We ran GGA-PBEsol on InAl3O6 [R32] (R3 chemical order, 38% hetero-pairs) and found that its cell volume per atom is 9.5 Å³/atom.
We ran revTPSS on lautite (CuAsS) (biaxial ε∥ = +1%, (010) plane) and found that its D(E) averaged from about 0.4 eV below to about 0.4 eV above EF is 0.083 states/eV per atom.
When B2SbAs [P-4m2] is calculated with PET-OMat-S (machine-learned potential), the VRH shear modulus G is 93.11 GPa, the Young's modulus (Voigt–Reuss–Hill average) is 216.7 GPa, the single-crystal elastic constant C11 is 238.4 GPa, the single-crystal elastic constant C12 is 24.38 GPa, the single-crystal elastic constant C13 is 58.12 GPa and the single-crystal elastic constant C33 is 208.1 GPa.
When Ga6P4SbAs [Pm] is calculated with GGA-PBEsol, the Ga-site bond length averaged over the 4 nearest neighbours is 2.421 angstrom.
We ran GGA-PBE on Cr6RuRhN2 [P4/mmm] and found that its D(E) averaged from about 0.2 eV below to about 0.2 eV above EF is 1.320 states/eV per atom.
We ran GGA-PBE on PbSnTe2 [Pmma] (+1% biaxial strain in the (001) plane) (remark: doubtful) and found that its D(E) averaged from about 0.2 eV below to about 0.2 eV above EF is 0.087 states/eV per atom.
We ran GGA-PBE on GaAlP2 [P-4m2] and found that its B0 is 79 GPa.
We ran r²SCAN on IrPdNi2Si4 [Pm] and found that its D(E) averaged from about 0.2 eV below to about 0.2 eV above EF is 0.261 states/eV per atom.